Computed values

Task: estimate the r²SCAN+rVV10 result for C<sub>14</sub>H<sub>14</sub>N<sub>8</sub>NiO<sub>2</sub> in P2<sub>1</sub>/c.
Answer: elastic constant C<sub>44</sub> 12.2 GPa, elastic constant C<sub>55</sub> 7.8 GPa, elastic constant C<sub>66</sub> 17.3 GPa, elastic constant C<sub>15</sub> -3.3 GPa, elastic constant C<sub>25</sub> -7.8 GPa and elastic constant C<sub>35</sub> -1.9 GPa

Task: estimate the r2SCAN result for LaMgPd in P-62m.
Answer: real permittivity ε′ at 633 nm -9.8 and dielectric loss factor ε″ at 633 nm wavelength 14

Task: estimate the r2SCAN result for Na<sub>3</sub>S<sub>4</sub>V in P-42<sub>1</sub>c.
Answer: conduction-band effective mass 3.70 m₀

Q: What does r2SCAN give for monoclinic Nb<sub>2</sub>O<sub>6</sub>Sr?
A: The K/μ is 1.92, the longitudinal acoustic velocity is 6.28 km/s, the shear sound velocity is 3.48 km/s, the average sound velocity is 3.88 km/s, the θ<sub>D</sub> is 488 K and the minimum lattice contribution to the thermal conductivity is 1.3 W m-1 K-1.